First-principles data

We ran DFT-r2SCAN on zinc-blende GaP(110) surface (F-43m) (15.4 Å thick layer) (remark: doubtful: it includes the strain energy of another functional's geometry) and found that its surface energy is 0.91 J m⁻². Experiment gives the (110) surface of GaP (F-43m) a surface energy of 1.9 J/m² (zinc-blende, (110) face). We ran Stillinger-Weber (force field) on the (100) surface of Zn2SeS (Pmn21) (7.8 Å film) and found that its surface energy is 1.04 J m⁻².